Calculated properties

Task: estimate the RPBE on r2SCAN geometries result for Ta substituting for Ag at the unstable stacking fault for 1/6[112̄] slip on (111) in Ag (#225) (remark: not checked against measurements).
Answer: segregation energy at the site closest to the fault plane (negative = bound) 0.075 eV and E_seg at the most stable site near the fault, negative for binding 0.003 eV

Q: What does r2SCAN (VASP) give for Sc substituting for Si at the (0001) triple Shockley-type stacking fault, (5,3) in Zhdanov notation, in SiC (#186) (4H, Zhdanov sequence towards the Si face, q = -1) (remark: not checked against measurements; uncertain by about 0.01 eV from the potential step across the fault)?
A: The energy change on moving the guest from a bulk cubic site on its lower-energy side of the polar fault to the site nearest the fault plane (negative if bound) is 0.328 eV and the energy change on moving the guest from a bulk cubic site on its lower-energy side of the polar fault to the lowest-energy site near the fault (negative if bound) is 0.083 eV.